HLE17 gives the neutral Sn vacancy (next to 2 Si and 2 Sn) in Sn<sub>4</sub>GeSi<sub>3</sub> (space group P1) (32-atom host supercell) a N(E) within ~0.4 eV of E<sub>F</sub> of 0.196 states/eV per atom.

GGA-PBEsol predicts that the (110) surface of HfTiTe<sub>4</sub> (space group Imma) (5.5 Å thin film) has an ionization potential of 4.96 eV.